r²SCAN run on Sc5ZrN4 [C2/m] finished: C46 = -0.6 GPa